DFT results

Nb₂Ru₃Sn₂ [R3m, No. 160] / PBEsol (remark: without LO-TO splitting) / highest optical phonon frequency at Γ: 237 cm^-1
LaAg₅F₈ [I4̄m2, No. 119] / PBEsol / lowest optical phonon frequency at Γ (imaginary shown as negative): 22.90 cm^-1